{"formula": "Cu2ZnIn2Se5", "sg": "Cm", "xc": "r2SCAN meta-GGA", "mean Se–neighbor distance (4 nearest neighbors) [Å]": 2.510}